Calculated properties

AgAuCu12Ga2 intermetallic in Imm2 | BEEF-vdW (remark: doubtful: it includes the strain energy of another functional's geometry) | enthalpy of formation: 0.00 eV/atom
CdAt2 in R-3m, nanosheet, 2L | TASK | EA: 3.18 eV
calcium lanthanum tantalum oxide (Ca2LaTaO6) in R-3, substitutional molybdenum impurity at the tantalum site (Mo_Ta), 1 out of 7 | GGA-PBEsol | substitution energy: 3.96 eV
RhPt3Al4 intermetallic in R3 | r²SCAN | density of states within about 0.4 eV of the Fermi energy: 0.399 states/eV per atom
Ag4Al intermetallic in C2/m | GGA-PBEsol | density of states within about 0.4 eV of the Fermi energy: 0.281 states/eV per atom
CdHgS2 in I-42d, (110) surface, 4.1 Å film | GGA-PBEsol | ionization energy: 5.71 eV
MnFeAl2 intermetallic in Cmcm | r²SCAN | density of states within about 0.4 eV of the Fermi energy: 0.643 states/eV per atom | spin polarisation in the vicinity of the Fermi level: -40.61 % | maximum spin magnetic moment on a single atom: 3.235 μB
SrPd2Al intermetallic in R-3m, substitutional lanthanum impurity at the strontium site (La_Sr), 1 out of 8 | GGA-PBEsol | density of states within about 0.4 eV of the Fermi energy: 0.456 states/eV per atom
rubidium barium tin selenide (Rb2BaSn2Se4) in C2/m | TASK | electron effective mass m*: 0.39 m0
GeSi9C2 in Pmm2 | r²SCAN+SOC | density of states within about 0.4 eV of the Fermi energy: 0.043 states/eV per atom
cadmium mercury sulfide (CdHg2S3) in Cmc21 | r²SCAN | hole eff. mass (directional harmonic avg.): 0.161 m0 | G_VRH: 15.42 GPa | Young's modulus (Voigt–Reuss–Hill average): 42.55 GPa | polycrystalline Poisson's ratio ν (Hill average): 0.380 | polycrystalline longitudinal sound velocity: 3.497 km/s | transverse acoustic velocity v_T in polycrystalline form: 1.540 km/s
BaNi3 intermetallic in R-3m, (11-20) surface, t_film = 4.1 Å | r²SCAN | total magnetic moment per atom: 0.48 μ_B/atom